First-principles data

compound; space group; case; method; remark; result
AgHgInTe3; Cm; Cm order with 57% unlike pairs; PET-OMat-S (machine-learned potential); -; cell volume per atom 36 Å^3/atom
HfSnSSe₃; -; 2D sheet, at the lattice parameters of TiSnSSe₃; PBEsol; -; WF 5.7 eV
NbMoCr3C2; Cm; -2% uniaxial strain along [001]; HSE06; -; "E(ε) − E(0) 2.185 meV per atom; uniaxial stress σ (positive in tension) -3.107 GPa"
Au₄Ga₃P₃; P3m1, trigonal; -; PBEsol; -; ΔE_f 0.0 eV atom⁻¹
MoP2; C2/m; -; optB88-vdW; doubtful: it includes the strain energy of another functional's geometry; ΔE_f -0.5 eV atom⁻¹
Hf₆HgBi₂; P6̄2m, hexagonal; -; rev-vdW-DF2; -; density of states within about 0.2 eV of the Fermi energy 0.528 states/eV per atom
ordered LiTaSe₀.₅S₁.₅; P3m1, trigonal; -; PBEsol; -; "unit-cell parameter a 3.350 Å; unit cell dimension c 13.04 Å; ρ 7.223 g/cm^3; mean NN distance 2.502 Å"
MnFeCoNi; R3m, rhombohedral; (0001)-plane biaxial strain: +1.5%; PBEsol; -; strain component in the direction normal to (0001) -0.664 %